DFT results

Crystal  Symmetry  System  Theory  Remark  Result
(101) surface of α-cristobalite SiO2 with 4.9 single Si-OH groups per nm²  -  reaction OH* + BuSH → SBu* + H2O (BuSH = butanethiol), 1.63 nm² cell, gas at 10 Pa  transition-state theory on optB88-vdW//r2SCAN+rVV10  r2SCAN+rVV10 missed its lab check on sticking probabilities  log10 of the net rate per site in s⁻¹ at 150 °C, for this reaction in the absence of competing ones -10.7; log10 of the net rate per site in s⁻¹ at 250 °C, for this reaction in the absence of competing ones -9.0; log10 of the net rate per site in s⁻¹ at 350 °C, for this reaction in the absence of competing ones -7.8; log10 of the net rate per site in s⁻¹ at 450 °C, for this reaction in the absence of competing ones -6.9
calcium-doped HfO2, monoclinic P21/c polymorph, 3.12% cation-site substitution, 1.56% of O sites vacant as compensation  -  clamped to the polar phase's (111) plane at +2% biaxial strain, in its own lowest orientation, one quasi-random Hf31CaO63 cell  LDA  not checked against measurements  pseudocubic lattice parameter, shortest axis 4.895 angstrom; intermediate pseudo-cubic cell parameter 5.054 angstrom; max(apc, bpc, cpc) 5.267 angstrom
dissociation of adsorbed CH3CC into adsorbed CH2CC and H on the Al/Ir-terminated IrAl(110) surface  -  -  harmonic transition-state theory on RPBE//rev-vdW-DF2  -  log10(kf/s⁻¹) at 200 °C 3.1; log10(kf/s⁻¹) at 300 °C 4.8; log10(kf/s⁻¹) at 400 °C 6.0; log10 of the reverse rate coefficient in s⁻¹ per surface site at 300 °C, for unit coverages of the reacting species 5.7
capacitor stack at 0 V (film: wurtzite Al0.67Sc0.33N (0001), both electrodes: Ru (0001))  -  8 cation planes thick, ordered alloy with zigzag chains of the rarer cation, hcp Ru strained to fit the film, abrupt single-domain model, at the interface that the polarization points away from  r2SCAN+rVV10  not checked against measurements  areal density of contacts between scandium in the film and ruthenium in the electrode 13.3 per nm²; min. contact length (film Sc to electrode Ru) 2.70 angstrom; avg. contact length, film Sc to electrode Ru 3.13 angstrom
amorphous In2O3  -  O atom (bonded to 4 In; 2.45 Å from the defect) at interstitial H (charge -1; as H on metal; nearest metals In at 1.9 Å, In at 2.0 Å, In at 2.8 Å, In at 2.8 Å and In at 3.3 Å)  r2SCAN  such values missed their lab check; a learned potential made the glass; usually not the lowest form at this charge  ¹⁷O C_Q -2.83 MHz; EFG tensor asymmetry 0.47
the bcc W(110) / one sheet of graphene / fcc Cu(111) junction  -  listed from the bottom up, matched at 7:9:9 surface cells, strained by up to 2.6%, each crystal's close-packed rows turned from the last one's by 6° then 0°, taking the sheet's zigzag rows  rev-vdW-DF2  the same calculation in r2SCAN missed its lab check; an idealized interface  work of adhesion (between the lower W and the graphene) 1.21 J/m²; work of adhesion (between the graphene and the upper Cu) 0.64 J/m²
Fe  Im-3m  N–vacancy complex, ferromagnetic, vacancies in equilibrium, under 1 bar each of NH3 and H2, if no compound forms  RPBE  not checked against measurements  common logarithm of the equilibrium N-to-host atom ratio in solid solution at 100 °C -26.6; common logarithm of the equilibrium N-to-host atom ratio in solid solution at 400 °C -13.8; common logarithm of the equilibrium N-to-host atom ratio in solid solution at 800 °C -7.7
reaction Si(OH)3-SiH3 + HF2⁻ (Si-Si cleavage, aqueous, Si cluster model)  -  4 further explicit waters, etchant at 1 mol/L, associative path  ωB97M-V/C-PCM//B3LYP-D4  this method missed its lab check  Gibbs energy change ΔG for forming the prereaction complex from the separated reactants at 25 °C 1.8 kJ/mol; ΔG of TS1 for Si-F bond formation at 25 °C with respect to the separate reactants 45.2 kJ/mol; ΔGIM relative to the sum of the isolated reactants (adduct intermediate, T = 25 °C) 20.1 kJ/mol; G_rel of TS2 (Si–Si scission + 3 H transfers, 25 °C, zero at isolated reactants) 43.5 kJ/mol; Gibbs energy ΔG of the post-reactive complex relative to the reactants at infinite separation (25 °C) -118.7 kJ/mol
dissociative ionization of gaseous TiCl(NH2)2 into Ti(NH2)2 + Cl⁺ + 2 e⁻ by electron impact  -  -  CCSD(T)//ωB97X-D3(BJ)  not checked against measurements  0 K thermochemical limit for the reaction 18.05 eV
scission of Al(CH3)2BrCl* into Al(CH3)2Cl* and Br* on γ-TiAl(110) terminated by Al  -  -  optB88-vdW//rev-vdW-DF2  this method puts whole depositions too far uphill  ΔE_rxn (species adsorbed separately) 0.02 eV
InP  -  Co interstitial defect (Co_i)  DD-RSH-CAM  -  nearest-neighbour Co–P distance, charge state +2 2.47 angstrom; nearest-neighbour Co–P distance, charge state +1 2.47 angstrom
GaN  -  substitutional Pt on the Ga site (PtGa), charge 0, spin 3/2, about C3v symmetry, nucleus: Ga with 4 N at 1.94 to 1.95 Å, 3.22 Å from the atom with the most spin, mean of 3 alike  PBEsol on HSE06 geometries  -  ⁶⁹Ga quadrupole coupling constant 4.71 MHz; spin density integrated over the atom's Voronoi cell 0.010 electrons